{"formula": "tetragonal ordered Mg₀.₅Hg₀.₅Te", "sg": "I4̄2d", "case": "mercury self-interstitial", "xc": "r2SCAN+rVV10 with HSE06 band edges", "remark": "further charges may be stable", "transition level ε(2+/0) measured from the VBM [eV]": 0.78, "transition level ε(2+/0) measured down from the CBM [eV]": 0.85}
{"formula": "baddeleyite (zirconia)", "case": "niobium–lanthanum complex (Nb_Zr–La_Zr)", "xc": "PBE0", "transition level ε(1+/0) measured from the VBM [eV]": 1.02, "transition level ε(0/1−) measured from the VBM [eV]": 4.38, "transition level ε(1−/2−) measured from the VBM [eV]": 5.01}
{"formula": "orthorhombic BaB₂Se₆", "sg": "Cmce", "case": "arsenic dopant on a selenium site, 16g site at (0.21, 0.19, 0.59)", "xc": "HSE06", "transition level ε(1+/0) measured from the VBM [eV]": 0.84, "transition level ε(1+/0) measured down from the CBM [eV]": 1.87, "transition level ε(0/1−) measured from the VBM [eV]": 1.23, "transition level ε(0/1−) measured down from the CBM [eV]": 1.48}
{"formula": "Y2S3", "sg": "Pnma", "case": "Zr on Y's site, site 4c at 0.01 0.25 0.19", "xc": "HSE06", "transition level ε(1+/0) measured from the VBM [eV]": 1.43, "transition level ε(1+/0) measured down from the CBM [eV]": 0.02}
{"formula": "molybdenite (molybdenum disulfide)", "sg": "P6₃/mmc", "case": "nitrogen dopant on a sulfur site", "xc": "r2SCAN", "transition level ε(0/1−) measured from the VBM [eV]": 0.12}
{"formula": "orthorhombic LaV₂O₆(IO₃)", "sg": "Pbcm", "case": "lanthanum self-interstitial", "xc": "HSE06", "transition level ε(3+/2+) measured from the VBM [eV]": 2.45, "transition level ε(3+/2+) measured down from the CBM [eV]": 1.50}
{"formula": "monoclinic ZnGeAsP", "sg": "Cc", "case": "zinc vacancy", "xc": "r2SCAN with HSE06 band edges", "remark": "further charges may be stable", "transition level ε(0/2−) measured from the VBM [eV]": 0.26, "transition level ε(0/2−) measured down from the CBM [eV]": 1.35}
{"formula": "monoclinic HgCd₂S₃", "sg": "Cc", "case": "erbium dopant on a mercury site", "xc": "r2SCAN+rVV10 with HSE06 band edges", "remark": "4f levels left out", "transition level ε(1+/0) measured from the VBM [eV]": 1.51, "transition level ε(1+/0) measured down from the CBM [eV]": 0.01}